crystal & symmetry & case & theory & remark & γ$_{surf}$ [J/m²] \\
\hline
Ti-Cd compound Ti$_{2}$Cd & I4/mmm & (110) face, d$_{slab}$ = 4.1 Å & PBE & - & 1.48 \\
MgZn2S3 & Cm & (010) surface, 11.5 Å film & LDA & - & 0.67 \\
sodium tantalum niobium oxide Na$_{2}$TaNbO$_{6}$ & R-3 & (11-20) face, d$_{slab}$ = 11.0 Å & PBE & doubtful: it includes the strain energy of another functional's geometry & 0.86 \\
zincite (ZnO) & - & (10-10) face, d$_{slab}$ = 11.2 Å & PBE & - & 1.09 \\
ZrGeO$_{4}$ & Cmmm & (010) face, d$_{slab}$ = 16.7 Å & r2SCAN & - & 1.29 \\
iridium sulfide IrS$_{2}$ & Pa-3 & (001) face, d$_{slab}$ = 11.3 Å & PET-MAD-S 1.6 (machine-learned potential) & - & 0.74 \\
Si$_{2}$N$_{2}$O & Cmc2$_{1}$ & (010) face, d$_{slab}$ = 11.0 Å & PBEsol & - & 2.17 \\
InN & F-43m & (110) surface, 8.8 Å film & PBE & doubtful: it includes the strain energy of another functional's geometry & 1.32 \\
Fe-Ga compound FeGa$_{3}$ & P4$_{2}$/mnm & (001) face, d$_{slab}$ = 9.9 Å & PET-OMat-S (machine-learned potential) & - & 1.51 \\
4H-ZnS & P6$_{3}$mc & (11-20) face, d$_{slab}$ = 3.8 Å & RPBE & doubtful: it includes the strain energy of another functional's geometry & 0.29 \\
Ag-Cu-Sn compound Ag$_{2}$CuSn & Pmmn & (100) face, d$_{slab}$ = 4.7 Å & RPBE & - & 0.67 \\
magnesium zinc oxide Mg$_{2}$ZnO$_{3}$ & Immm & (001) face, d$_{slab}$ = 4.5 Å & SevenNet-0+D3(BJ) (machine-learned potential) & - & 2.64 \\